DFT results

r2SCAN run on amorphous InGaZnO4 cooled from the melt at 3 K/ps, O atom (bonded to 4 In; 2.81 Å from the defect) at an O vacancy (charge 0; the missing O was bonded to 2 In and 1 Zn; nearest metals Zn at 1.6 Å, In at 1.9 Å, In at 1.9 Å, Ga at 3.3 Å and Zn at 3.6 Å) (remark: such values missed their lab check; a learned potential made the glass) finished: ¹⁷O C_Q = 3.22 MHz, EFG tensor asymmetry = 0.12